Computed values

compound, space group, case, method, remark, result
trigonal NbMoCo4, "P-3m1, trigonal", "(10-10) surface, 12.1 Å film", DFT (r2SCAN), -, D(E) averaged from about 0.2 eV below to about 0.2 eV above E_F 1.185 states/eV per atom; near-E_F spin polarization -23.63 %; maximum spin magnetic moment on a single atom 1.741 μB
orthorhombic Cu2Zn3, "Fdd2, orthorhombic", -, vdW-DF-cx, -, D(E) averaged from about 0.2 eV below to about 0.2 eV above E_F 0.228 states/eV per atom
Hf2Ti4In3, C2/m, -, vdW-DF-cx, -, D(E) averaged from about 0.2 eV below to about 0.2 eV above E_F 0.923 states/eV per atom
NbW2Mo, -, "thin (010)-oriented layer, about 9 Å thick (on the ordered crystal's own axes), with Ta for the outermost Mo", rev-vdW-DF2, -, D(E) averaged from about 0.2 eV below to about 0.2 eV above E_F 0.718 states/eV per atom
monoclinic Fe4Pd3Ni, "C2/m, monoclinic", -, DFT (r2SCAN), -, D(E) averaged from about 0.2 eV below to about 0.2 eV above E_F 0.679 states/eV per atom; near-E_F spin polarization -59.44 %; maximum spin magnetic moment on a single atom 3.235 μB
SrLaCoH6, F-43m, "(110) surface, 7.7 Å film", hybrid DFT (HSE06), -, D(E) averaged from about 0.2 eV below to about 0.2 eV above E_F 0.097 states/eV per atom; near-E_F spin polarization 100 %; maximum spin magnetic moment on a single atom 1.399 μB
TaNb3Mo, P-1, -, r2SCAN+SOC, -, D(E) averaged from about 0.2 eV below to about 0.2 eV above E_F 1.108 states/eV per atom
trigonal Hf4CN3, "P-3m1, trigonal", "(10-10) surface, 8.2 Å film", DFT (PBEsol), -, D(E) averaged from about 0.2 eV below to about 0.2 eV above E_F 0.469 states/eV per atom
orthorhombic Sc4O, "Cmce, orthorhombic", "(110) surface, 5.6 Å film", DFT (r2SCAN), -, D(E) averaged from about 0.2 eV below to about 0.2 eV above E_F 1.573 states/eV per atom
CaScZnGa, -, "(110) film, about 7 Å thick, with La for the outermost Ca", DFT-LDA, -, D(E) averaged from about 0.2 eV below to about 0.2 eV above E_F 0.890 states/eV per atom
orthorhombic V2FePt3, "Cmmm, orthorhombic", "(010) surface, 22.6 Å film", DFT (PBEsol), not the ground state; doubtful, D(E) averaged from about 0.2 eV below to about 0.2 eV above E_F 1.106 states/eV per atom; near-E_F spin polarization -3.13 %; maximum spin magnetic moment on a single atom 2.333 μB
rhombohedral Mn3Ga4, "R-3m, rhombohedral", "(10-11) surface, 10.6 Å film", DFT (PBEsol), -, D(E) averaged from about 0.2 eV below to about 0.2 eV above E_F 0.603 states/eV per atom; near-E_F spin polarization -41.35 %; maximum spin magnetic moment on a single atom 3.376 μB
rhombohedral Ba2NiCu, "R3m, rhombohedral", -, DFT (PBEsol), -, D(E) averaged from about 0.2 eV below to about 0.2 eV above E_F 1.008 states/eV per atom; mean carrier speed at the Fermi energy 2.682 10⁵ m/s; G_VRH 7.29 GPa; polycrystalline Young's modulus (Hill) 19.34 GPa; elastic stiffness c11 45.32 GPa; elastic stiffness c12 17.38 GPa
1T-TaS2, "P-3m1, trigonal", "2D slab, 2 layers", vdW-DF-cx, -, D(E) averaged from about 0.2 eV below to about 0.2 eV above E_F 0.547 states/eV per atom
monoclinic NbPt2Pd6, "C2/m, monoclinic", "(001) surface, 11.8 Å film", HSE12s, -, D(E) averaged from about 0.2 eV below to about 0.2 eV above E_F 0.539 states/eV per atom
tetragonal HfTa4Si3, "I4/mcm, tetragonal", "(101) surface, 6.8 Å film", HISS, -, D(E) averaged from about 0.2 eV below to about 0.2 eV above E_F 0.345 states/eV per atom